DFT results

La2B3Cl in P-6m2, No. 187, geometry optimized at the r²SCAN level / LAK + Boltzmann transport with a constant mean free path (remark: not checked against measurements) / transverse orbital magnetoresistance ratio averaged over three axes for field times mean free path of 100 T nm 2.9 % / transverse orbital magnetoresistance ratio averaged over three axes for field times mean free path of 1000 T nm 81 % / relative resistivity change from orbital motion in a longitudinal magnetic field, averaged over three axes at Bℓ = 100 T nm 1.5 % / relative resistivity change from orbital motion in a longitudinal magnetic field, averaged over three axes at Bℓ = 1000 T nm 26 %
amorphous mixed oxide of indium, gallium and zinc in the atomic proportions 2:1:1, O atom (bonded to 3 In and 1 Ga; 2.46 Å from the defect) at interstitial H (charge +1; as a hydroxyl; nearest metals Zn at 2.4 Å, Ga at 2.5 Å, In at 2.6 Å, In at 2.7 Å and In at 2.7 Å) / r2SCAN meta-GGA (remark: such values missed their lab check; a learned potential made the glass; the sign means little, as η is near 1) / electric quadrupole coupling constant C_Q of the O-17 nucleus -3.10 MHz / asymmetry ηQ of the quadrupole coupling tensor 0.97